Calculated properties

| compound | symmetry | functional | calculated smallest direct gap from G0W0 with spin-orbit coupling [eV] | smallest vertical gap minus band gap by single-shot GW including spin-orbit effects [eV] |
|---|---|---|---|---|
| tetragonal CsGa₃ | I-4m2 | G₀W₀@r2SCAN (with r2SCAN's spin-orbit coupling added) | 0.72 | 0.24 |
| trigonal LiCdBS₃ | P3₁ | G₀W₀@r2SCAN (with r2SCAN's spin-orbit coupling added) | 4.62 | 0.16 |
| monoclinic Sr(IO₃)₂ | P2₁ | G₀W₀@r2SCAN (with r2SCAN's spin-orbit coupling added) | 6.05 | 0.28 |
| cubic Ba₂CaTeO₆ | Fm-3m | G₀W₀@r2SCAN (with r2SCAN's spin-orbit coupling added) | 6.10 | 0.00 |
| rhombohedral AgSiAs | R3m | G₀W₀@r2SCAN (with r2SCAN's spin-orbit coupling added) | 1.92 | 0.64 |
| hexagonal BaCdOS | P6₃mc | G₀W₀@r2SCAN (with r2SCAN's spin-orbit coupling added) | 3.42 | 0.00 |
| tetragonal CsI₂F | P4/mmm | G₀W₀@r2SCAN (with r2SCAN's spin-orbit coupling added) | 3.09 | 0.00 |
| orthorhombic RbBr₃ | Cmc2₁ | G₀W₀@r2SCAN (with r2SCAN's spin-orbit coupling added) | 4.52 | 0.06 |
| KIO3 | R3c | G₀W₀@r2SCAN (with r2SCAN's spin-orbit coupling added) | 5.04 | 0.00 |
| orthorhombic LiInS₂ | Cmmm | G₀W₀@r2SCAN (with r2SCAN's spin-orbit coupling added) | 3.57 | 0.00 |
| rhombohedral BaTeO₃ | R3m | G₀W₀@r2SCAN (with r2SCAN's spin-orbit coupling added) | 2.72 | 0.00 |
| trigonal Ba₂MgH₆ | P-3m1 | G₀W₀@r2SCAN (with r2SCAN's spin-orbit coupling added) | 4.99 | 0.09 |
| LaMgAsI2 | P2/m | G₀W₀@r2SCAN (with r2SCAN's spin-orbit coupling added) | 1.80 | 0.00 |
| KNa5Te3 | I-4m2 | G₀W₀@r2SCAN (with r2SCAN's spin-orbit coupling added) | 3.70 | 0.00 |
| tetragonal NaAlPo₂ | I4/mcm | G₀W₀@r2SCAN (with r2SCAN's spin-orbit coupling added) | 1.42 | 0.00 |
| orthorhombic Cs₂AuF | Cmcm | G₀W₀@r2SCAN (with r2SCAN's spin-orbit coupling added) | 3.03 | 0.00 |
| cubic Mg₂RuH₆ | Fm-3m | G₀W₀@r2SCAN (with r2SCAN's spin-orbit coupling added) | 4.69 | 0.00 |
| orthorhombic K₂ZnO₂ | Ibam | G₀W₀@r2SCAN (with r2SCAN's spin-orbit coupling added) | 4.61 | 0.00 |
| orthorhombic Cs₂Se₃S₂ | Cmc2₁ | G₀W₀@r2SCAN (with r2SCAN's spin-orbit coupling added) | 2.31 | 0.11 |
| demicheleite-(Cl) (BiSCl) | - | G₀W₀@r2SCAN (with r2SCAN's spin-orbit coupling added) | 2.25 | 0.09 |
| TlBiS2 | R-3m | G₀W₀@r2SCAN (with r2SCAN's spin-orbit coupling added) | 0.51 | 0.00 |
| rhombohedral Sr₂NF | R-3m | G₀W₀@r2SCAN (with r2SCAN's spin-orbit coupling added) | 2.97 | 0.08 |
| orthorhombic Cs₂GaBiH₂ | Imm2 | G₀W₀@r2SCAN (with r2SCAN's spin-orbit coupling added) | 2.04 | 0.04 |
| cubic Zn₄B₆O₁₃ | I-43m | G₀W₀@r2SCAN (with r2SCAN's spin-orbit coupling added) | 6.78 | 0.18 |
| Na2LiAuTe2 | Pmc21 | G₀W₀@r2SCAN (with r2SCAN's spin-orbit coupling added) | 1.84 | 0.00 |
| hexagonal NaSnAs | P6₃mc | G₀W₀@r2SCAN (with r2SCAN's spin-orbit coupling added) | 1.53 | 0.35 |
| monoclinic K₂LiNbO₄ | P2₁ | G₀W₀@r2SCAN (with r2SCAN's spin-orbit coupling added) | 7.08 | 0.05 |
| orthorhombic CaBrCl | Pca2₁ | G₀W₀@r2SCAN (with r2SCAN's spin-orbit coupling added) | 7.07 | 0.01 |